First-principles data

Formula & Symmetry & System & Functional & Remark & Result \\
\hline
ordered Mg0.75Hg0.25Se & Pmn21 & Cd_{Hg}, on 1 of 4 sublattice sites & LDA & doubtful: it includes the strain energy of another functional's geometry & substitutional energy -0.65 eV \\
Mg2PbSe2Te & Cmc21 & - & HSE06 & - & hole effective mass mh* harmonically averaged over directions 1.202 mₑ \\
LaPdZnGe2 & I-4m2 & Ni_{Zn}, on 1 of 5 sublattice sites & r2SCAN & - & a-axis length 4.267 Å; c-axis lattice parameter 10.53 Å; doped-site bond distance d_avg, averaged over the 4 nearest neighbours 2.407 Å; per-atom volume change ΔV/V0 -0.890 % \\
ordered ZnIn2Se3.5S0.5 & Pm & - & MACE-MPA-0+D3(BJ) (machine-learned potential) & - & mean atomic volume 26.2 Å^3/atom \\
ordered Sn0.125Ge0.25Si0.625 & I-42m & - & r2SCAN & - & mean atomic volume 22.3 Å^3/atom \\
NbSe2 & P63/mmc & Sb substituting for Se (site 2 of 2), 1 in 32 & BEEF-vdW & - & density of states N(E) averaged over approximately EF ± 0.4 eV 0.649 states/eV per atom \\
Zr2CuSi4 & Cmcm & (001) surface, 9.2 Å film & r2SCAN & - & density of states N(E) averaged over approximately EF ± 0.2 eV 0.432 states/eV per atom \\
Cs4AsI & R-3m & neutral V_{As}, 24-atom host supercell, chemical potentials taken from the elemental phases & PET-MAD-S 1.6 (machine-learned potential) & - & formation energy E_f 2.40 eV \\